Computed values

formula  functional  remark  result
CH2F2 on Ir(211)  r2SCAN+rVV10//rev-vdW-DF2  the same calculation in rev-vdW-DF2 missed its lab check on binding energies  harmonic free energy of adsorption at 10 Pa (200 °C) 0.65 eV; harmonic free energy of adsorption at 10 Pa (300 °C) 0.86 eV; harmonic free energy of adsorption at 10 Pa (400 °C) 1.07 eV
surface reaction cyclo[C(C(C)(CH2))CCC(CH3)(O)CHCH](a) → cyclo[C(C(C)(CH))CCC(CH3)(O)CHCH](a) + H(a) on the Ru(10-11) facet  optB88-vdW//rev-vdW-DF2  not checked against measurements  reaction energy (each species adsorbed separately) 0.18 eV